At the DFT-r2SCAN level, CaSF (Cmce) shows a formation energy of -2.90 eV atom⁻¹.
According to r2SCAN+rVV10, against HSE06's band edges, the point defect Tc_Hg in ordered Mg0.25Hg0.75Se (P-43m) has a depth of the deepest CTL from the closest band edge of 0.31 eV.